Task: estimate the HSE06 hybrid DFT result for an O-on-N substitution (ON) in Zr<sub>3</sub>TiN [R-3m, rhombohedral] (1 in 7).
Answer: density of states within about 0.4 eV of the Fermi level 0.714 states/eV per atom

Q: What does DFT (PBEsol) give for a Cd-on-Ga substitution (CdGa) (next to 3 As and 1 Te) in Ga<sub>5</sub>As<sub>3</sub>Te<sub>3</sub> [Pmm2, orthorhombic] (1 in 15)?
A: The density of states within about 0.4 eV of the Fermi level is 0.125 states/eV per atom.

Task: estimate the r²SCAN+D3(BJ) result for Cl substituting for O in Nb2O2F3 [C2/c] (1 in 8).
Answer: density of states within about 0.4 eV of the Fermi level 0.303 states/eV per atom

Task: estimate the DFT (PBEsol) result for a Mn-on-Co substitution (MnCo) (16-fold site) in FeCo<sub>2</sub> [R3m, rhombohedral] (1 in 16).
Answer: density of states within about 0.4 eV of the Fermi level 1.140 states/eV per atom, spin polarisation near the Fermi level -40.70 %, net spin moment of the cell 44.77 μB and largest spin moment on one atom 3.227 μB

Task: estimate the DFT (PBEsol) result for a neutral Ge antisite on the Ga site (GeGa) in Fe<sub>5</sub>GaGe<sub>2</sub> [I4/mmm, tetragonal] (32-atom cell).
Answer: density of states within about 0.4 eV of the Fermi level 0.783 states/eV per atom, spin polarisation near the Fermi level 9.13 %, net spin moment of the cell 12.92 μB and largest spin moment on one atom 2.407 μB

Q: What does DFT (PBEsol) give for an Al-on-Ni substitution (AlNi) in YNi<sub>3</sub>Cu<sub>2</sub> [P6/mmm, hexagonal] (1 in 18)?
A: The density of states within about 0.4 eV of the Fermi level is 0.726 states/eV per atom.

Task: estimate the DFT (PBEsol) result for an In-on-Fe substitution (InFe) (next to 3 Fe and 5 Si) in Fe<sub>11</sub>Si<sub>5</sub> [Pm-3m, cubic] (9.09% In).
Answer: density of states within about 0.4 eV of the Fermi level 0.732 states/eV per atom, spin polarisation near the Fermi level 6.41 %, net spin moment of the cell 14.77 μB and largest spin moment on one atom 2.552 μB

Q: What does DFT (PBEsol) give for a neutral Au vacancy (VAu) (site 2 of 3) in Sr<sub>2</sub>Au<sub>4</sub>AlSn<sub>3</sub> [P-4m2, tetragonal] (30-atom cell)?
A: The density of states within about 0.4 eV of the Fermi level is 0.435 states/eV per atom.

Task: estimate the r2SCAN meta-GGA result for a neutral Sc antisite on the Y site (ScY) (site 1 of 2) in La<sub>2</sub>Y<sub>3</sub>ScTe<sub>6</sub> [P-1, triclinic] (36-atom cell).
Answer: density of states within about 0.4 eV of the Fermi level 0.723 states/eV per atom

Task: estimate the DFT (PBEsol) result for Ti<sub>8</sub>Si<sub>2</sub>CN<sub>3</sub> [Cm, monoclinic].
Answer: density of states within about 0.4 eV of the Fermi level 0.491 states/eV per atom and energy of mixing from Ti4SiN2 and Ti4SiC2 in the Cmcm structure -6.737 meV/atom

Q: What does DFT-LDA give for a neutral Ag vacancy (VAg) (next to 9 Ag and 3 Cu) in Ag<sub>4</sub>Cu<sub>3</sub> [R-3m, rhombohedral] (28-atom cell)?
A: The density of states within about 0.4 eV of the Fermi level is 0.283 states/eV per atom.

Q: What does WC give for Ba3LaIn4 [P4/mmm]?
A: The density of states within about 0.4 eV of the Fermi level is 0.782 states/eV per atom.

Q: What does DFT-LDA give for Zr<sub>6</sub>GaBi<sub>2</sub> [P-62m, hexagonal]?
A: The density of states within about 0.4 eV of the Fermi level is 0.530 states/eV per atom.

Q: What does r²SCAN+SOC give for Sc<sub>2</sub>IrCu [Fm-3m, cubic]?
A: The density of states within about 0.4 eV of the Fermi level is 0.537 states/eV per atom.

Q: What does r²SCAN+SOC give for a neutral Sc vacancy (VSc) in Mg<sub>2</sub>Sc<sub>3</sub>Pd<sub>3</sub> [P6<sub>3</sub>/mcm, hexagonal] (32-atom cell)?
A: The density of states within about 0.4 eV of the Fermi level is 0.710 states/eV per atom.

Q: What does MS-PBEl give for a neutral Se vacancy (VSe) (site 2 of 2) in Sc<sub>4</sub>SiSe<sub>3</sub> [I4/mmm, tetragonal] (32-atom cell)?
A: The density of states within about 0.4 eV of the Fermi level is 0.410 states/eV per atom.

Q: What does optPBE-vdW give for Y<sub>2</sub>AsSb [R-3m, rhombohedral]?
A: The density of states within about 0.4 eV of the Fermi level is 0.156 states/eV per atom.

Task: estimate the AM05 result for Sr<sub>2</sub>CaZn<sub>3</sub>Sn<sub>4</sub> [P-4m2, tetragonal].
Answer: density of states within about 0.4 eV of the Fermi level 0.289 states/eV per atom

Task: estimate the r2SCAN meta-GGA result for a Bi-on-Ge substitution (BiGe) (site 10 of 12) in SnGe<sub>3</sub> [Cm, monoclinic] (1 in 36).
Answer: density of states within about 0.4 eV of the Fermi level 0.115 states/eV per atom

Q: What does vdW-DF2 give for a neutral Co-on-Al antisite (12-fold site) in TiCo2Al5 [I4/mmm] (32-atom cell)?
A: The density of states within about 0.4 eV of the Fermi level is 0.607 states/eV per atom, the spin polarisation near the Fermi level is -4.69 %, the net spin moment of the cell is 0.964 μB and the largest spin moment on one atom is 0.997 μB.

Task: estimate the HSE06 hybrid DFT result for a Sn-on-In substitution (SnIn) (site 1 of 4) in CaY<sub>2</sub>In<sub>9</sub> [P4/mmm, tetragonal] (1 in 18).
Answer: density of states within about 0.4 eV of the Fermi level 0.411 states/eV per atom

Task: estimate the HSE06 hybrid DFT result for a neutral H interstitial in VNbCSn [P-3m1] (32-atom cell).
Answer: density of states within about 0.4 eV of the Fermi level 0.430 states/eV per atom

Task: estimate the SCAN+rVV10 result for Ag<sub>14</sub>GaGe [Amm2, orthorhombic].
Answer: density of states within about 0.4 eV of the Fermi level 0.277 states/eV per atom

Task: estimate the GFN1-xTB (tight binding) result for a neutral Se vacancy (VSe) in NbW<sub>3</sub>S<sub>6</sub>Se<sub>2</sub> [P-6m2, hexagonal] (36-atom cell).
Answer: density of states within about 0.4 eV of the Fermi level 0.311 states/eV per atom